Computed values

When AgBaCu2 (R-3m, #166) is calculated with HSE06, the K0 is 43 GPa. When Pt3RhSi4Sr2 (P-4m2, #115) is calculated with r2SCAN, the K0 is 123 GPa. We ran PET-MAD-S 1.6 (machine-learned potential) on AsBiNbTa (Cm, #8) and found that its K0 is 134 GPa. When Cd2GaLiTe4 (I-42m, #121) is calculated with PET-OMAD-S (machine-learned potential), the K0 is 34 GPa. When GeNb (Immm, #71) is calculated with PBEsol, the K0 is 158 GPa. When Co4Pd3 (I4/mmm, #139) is calculated with PET-OMat-S (machine-learned potential), the K0 is 171 GPa. When vacancy-ordered double perovskite cesium hexabromoplatinate is calculated with MACE-MPA-0 (machine-learned potential), the K0 is 10 GPa. We ran SevenNet-l3i5 (machine-learned potential) on ordered In0.625Ga0.375As (Pm, #6) and found that its K0 is 51 GPa. We ran PET-OMat-S (machine-learned potential) on Au5NiAs (P4/mmm) and found that its K0 is 113 GPa. We ran PET-OMat-S (machine-learned potential) on FePd3Pt4 (P4/mmm, #123) and found that its K0 is 185 GPa. When arsenic dioxide (Pmna, #53) is calculated with rev-vdW-DF2, the K0 is 44 GPa. We ran MACE-MPA-0 (machine-learned potential) on Mg2S4Si (P-3m1, #164) and found that its K0 is 53 GPa.